Simulation summary

Formula, Symmetry, Theory, Remark, Result
PbCd2CoF8, P2/m, r²SCAN+U, -, valence-band separation Ev1 − Ev2 within the VBM spin channel 0.35 eV
AgBa2GaSe5, "Cmc2_1, #36", r²SCAN+rVV10, -, occupation n_4p per Ga atom 1.8; occupation n_4p per Se atom 4.8; centroid of the occupied Se 4p PDOS (E_VBM = 0) -2.82 eV
Cl6Fr2Pu, "P-3m1, #164", r²SCAN+U, -, avg. Bader charge (Fr) 0.90 e; avg. Bader charge (Pu) 2.29 e; avg. Bader charge (Cl) -0.68 e
MgNiAu2, I-4m2, r2SCAN meta-GGA, "metallic, and in good metals electrons carry most of the heat", K/G 3.06; longitudinal sound velocity 3.91 km/s; shear wave velocity 1.87 km/s; vm 2.10 km/s; Debye temperature 251 K; minimum lattice thermal conductivity 0.69 W/mK
Au3In2Sr2, "Cmcm, #63", r2SCAN meta-GGA, -, "spectral extent of optical hyperbolicity 0.00 eV; mean ε2 over 800–2500 nm (interband only, no Drude term) 37"
Cl6KOs, "C2/c, #15", r²SCAN+rVV10, -, electron effective mass m* 7.80 m0
AlNb3Ti4, "P4/mmm, #123", r2SCAN meta-GGA, -, compression modulus 120 GPa
IrMoNb2, "P4/mmm, #123", r2SCAN meta-GGA, -, imaginary part of the interband dielectric function at 3 eV 22; imaginary part of the interband dielectric function at 5 eV 16
AlNi15Sb4, "P4/mmm, #123", r2SCAN meta-GGA, -, avg. Bader charge (Ni) -0.22 e; avg. Bader charge (Al) 1.94 e; avg. Bader charge (Sb) 0.33 e
Br8ClMo2, "C2/m, #12", r²SCAN+U+rVV10, -, mh* (∥ b) 1.1 m0; hole effective mass along a 1.8 m0
AgZn10Zr, "Pmmm, #47", r2SCAN meta-GGA, -, average Bader volume per Zr atom 16.8 Å^3; average Bader volume per Ag atom 20.9 Å^3; average Bader volume per Zn atom 14.8 Å^3
As4HfSc3, "Cmmm, #65", r2SCAN meta-GGA, -, enthalpy of formation -1.5 eV/atom
Ho3N4OP, "I4/mcm, #140", r2SCAN meta-GGA, -, electron density-of-states effective mass 0.96 m0; NC (300 K) 2.4e+19 cm⁻³; energy difference between the first and second conduction bands 0.84 eV; valence-band hole effective mass 0.81 m0; valence-band density-of-states effective mass 1.7 m0; valence band effective density of states Nv at room temperature 5.5e+19 cm⁻³
KNa3Au2As2, Pm, r2SCAN meta-GGA, -, occupation n_4p per As atom 4.4; centroid of the occupied As 4p PDOS (E_VBM = 0) -1.78 eV
K2Li2S4Zr, "C2/m, #12", r2SCAN meta-GGA, -, VB1–VB2 splitting 0.06 eV
CoI4LiRb, "P2_1/m, #11", r²SCAN+U+rVV10, -, enthalpy of formation -1.0 eV/atom
Na3UCl7, P1, HSE06 hybrid DFT, -, "calculated smallest direct band-gap energy Eg,dir 3.25 eV"
AgCl6CrCs2, "Fm-3m, #225", r²SCAN+U+rVV10, -, electron density-of-states effective mass 0.87 m0; NC (300 K) 2e+19 cm⁻³; energy distance to the next-lowest conduction band with the same spin orientation 0.44 eV; valence-band hole effective mass 0.92 m0; valence-band density-of-states effective mass 5.9 m0; valence band effective density of states Nv at room temperature 3.6e+20 cm⁻³
Hf2LiNa3Se6, "C2/m, #12", r2SCAN meta-GGA, -, occupation n_5d per Hf atom 2.6; occupation n_4p per Se atom 4.9; centroid of the occupied Se 4p PDOS (E_VBM = 0) -2.06 eV
Ca6NP3, "R-3, #148", r²SCAN+rVV10, -, enthalpy of formation -1.2 eV/atom
LuNpO4, P4/mmm, r²SCAN+U, -, shortest Np–O bond length 2.26 Å; shortest Lu–O bond length 2.31 Å
BaLaAl4, F-43m, r2SCAN meta-GGA, -, color coordinate L* 81; color coordinate a* -1; yellowness (b*) 0.00; chroma C* 1
Nb3N2, R-3c, r2SCAN meta-GGA, -, single-crystal elastic constant C11 467 GPa; single-crystal elastic constant C12 182 GPa; single-crystal elastic constant C13 214 GPa; single-crystal elastic constant C33 434 GPa; single-crystal elastic constant C44 132 GPa; single-crystal elastic constant C14 -24.0 GPa
AgGa2MgSr, "Imm2, #44", r2SCAN meta-GGA, -, "mean ε2 over 800–2500 nm (interband only, no Drude term) 21"
CrN, I41md, r2SCAN meta-GGA, -, avg. Bader charge (Cr) 1.38 e; avg. Bader charge (N) -1.38 e
In3MgRh4, "I4/mmm, #139", r2SCAN meta-GGA, -, color coordinate L* 78; color coordinate a* -1; yellowness (b*) 4; chroma C* 4
Ir4La2Sb3Sn, "P-4m2, #115", r2SCAN meta-GGA, -, unscreened Drude plasma frequency ħω_p 3.52 eV; lowest bare plasma energy over all polarisations 2.88 eV; lowest plasmon energy 16.08 eV; solar absorptance of an opaque sample 51 %; fraction of daylight transmitted by a 10-nm-thick film 31 %; spectral extent of optical hyperbolicity 0.00 eV
MnNi12Sb3, P4/mmm, r2SCAN meta-GGA, -, occupation n_5p per Sb atom 3.6; centroid of the occupied Sb 5p PDOS (EF = 0) -5.51 eV
Pd3V, "I4/mmm, #139", r2SCAN meta-GGA, -, DOS at EF 0.98 per eV per atom
Al4AuGa3La2, "P-4m2, #115", r2SCAN meta-GGA, -, "spectral extent of optical hyperbolicity 0.00 eV; mean ε2 over 800–2500 nm (interband only, no Drude term) 48"
BaO14P4Sc2, "P-1, #2", r2SCAN meta-GGA, -, K/G 1.24; longitudinal sound velocity 5.59 km/s; shear wave velocity 3.48 km/s; vm 3.84 km/s; Debye temperature 469 K; minimum lattice thermal conductivity 1.2 W/mK
MnO6Se2Sr, "P2_1/c, #14", HSE06 hybrid DFT, -, magnitude of the largest Mn magnetic moment within atomic spheres 4.20 μ_B